{"compound": "interstitial Cl in amorphous Ga-Zn oxide (Ga:Zn = 1:2)", "system": "Fermi level at the conduction band minimum, against ½Cl2", "method": "HISS", "remark": "a learned potential made the glass; not checked against measurements", "formation energy standard deviation among defect sites, charge -1 [eV]": 0.34}
{"compound": "missing oxygen atom in the amorphous SnO2 network", "system": "EF − E_CBM = 0, Δμ = 0 with respect to ½O2", "method": "r²SCAN", "remark": "a learned potential made the glass; not checked against measurements", "formation energy standard deviation among defect sites, charge +2 [eV]": 0.57}
{"compound": "O interstitial in 4:1:1 (In:Ga:Zn) amorphous In-Ga-Zn oxide", "system": "EF − E_CBM = 0, Δμ = 0 with respect to ½O2", "method": "HISS", "remark": "a learned potential made the glass; not checked against measurements, and a related check on crystals missed", "formation energy standard deviation among defect sites, charge -2 [eV]": 0.35}
{"compound": "interstitial H in amorphous In2O3 (in cells of 150 atoms)", "system": "Fermi level at the conduction band minimum, against ½H2", "method": "r²SCAN", "remark": "a learned potential made the glass; not checked against measurements; some of its traps are shallow in r2SCAN, and may ionise in a larger cell", "formation energy standard deviation among defect sites, charge -1 [eV]": 0.71}